We ran r2SCAN+rVV10 on C10H8N2Se (P-1) and found that its calculated direct gap Eg^dir is 3.23 eV.
When BaAg₂Se₂ (C2/c) is calculated with r2SCAN+rVV10, the calculated direct gap Eg^dir is 1.50 eV.
When C₁₈H₁₈N₄O₁₀S₂ (P1̄) is calculated with HSE06, the calculated direct gap Eg^dir is 3.44 eV and the calculated band gap with SOC is 3.43 eV.
We ran HSE06 on Sr₃Co₃O₈ (Cm) and found that its calculated direct gap Eg^dir is 1.25 eV.